DFT results

compound & system & functional & remark & result \\
\hline
reaction cod* → cyclo[CCH2CH2CHCHCH2CH2CH]* + H* on Ru(0001) & cod: 1,5-cyclooctadiene & harmonic transition-state theory on rev-vdW-DF2 & this method missed its lab check on barriers & 200 °C forward rate constant, log10(k/s⁻¹) 12.5; 300 °C forward rate constant, log10(k/s⁻¹) 12.6; 400 °C forward rate constant, log10(k/s⁻¹) 12.7; log10(k$_{rev}$/s⁻¹) at 300 °C, per site at unit coverages 7.9; reactive sticking coefficient at 300 °C (log10) 0.0 \\
the reaction CHCHC* → CHC* + CH* on Rh(111) & - & harmonic transition-state theory on RPBE//rev-vdW-DF2 & - & 200 °C forward rate constant, log10(k/s⁻¹) 1.6; 300 °C forward rate constant, log10(k/s⁻¹) 3.7; 400 °C forward rate constant, log10(k/s⁻¹) 5.2; log10(k$_{rev}$/s⁻¹) at 300 °C, per site at unit coverages 2.5 \\
H$_{2}$_ad → 2 H_ad on Mo(321) with a preadsorbed F layer of 10.8 atoms nm⁻² & cell cross-section 1.11 nm^2 & harmonic transition-state theory on rev-vdW-DF2 & this method missed its lab check on clean surfaces' barriers & 200 °C forward rate constant, log10(k/s⁻¹) 6.4; 300 °C forward rate constant, log10(k/s⁻¹) 7.0; 400 °C forward rate constant, log10(k/s⁻¹) 7.5; log10(k$_{rev}$/s⁻¹) at 300 °C, per site at unit coverages 6.1; log10 of the reactive uptake coefficient at 300 °C, excluding site blocking by the layer -4.8 \\
CH$_{3}$NC(CH$_{3}$)(O)NCH$_{3}$* → CH$_{3}$NC(CH$_{3}$)O* + CH$_{3}$N* on Ir(111) & - & harmonic transition-state theory on optB88-vdW//rev-vdW-DF2 & the same calculation in rev-vdW-DF2 missed its lab check on barriers & 200 °C forward rate constant, log10(k/s⁻¹) 10.4; 300 °C forward rate constant, log10(k/s⁻¹) 10.9; 400 °C forward rate constant, log10(k/s⁻¹) 11.3; log10(k$_{rev}$/s⁻¹) at 300 °C, per site at unit coverages -5.0 \\